First-principles data

MACE-MPA-0 (machine-learned potential) predicts that AlMo2W (Ama2, #40) (ε = +2.4% along [001], all other strain components zero) has a strain energy Es of 11.00 meV per atom and a uniaxial tensile stress (negative in compression) of 9.147 GPa.